Crystal; Method; Remark; ΔEc (B₂O₃ relative to 4H-SiC) [eV]
B₂O₃/4H-SiC interface; r2SCAN with hybrid band edges; "a learned potential made the glass; this method failed a lab check: barrier for electrons"; 3.64